DFT results

Ag2CdO4 (I41/a) / r2SCAN (remark: without LO-TO splitting) / highest zone-center phonon frequency 612 cm-1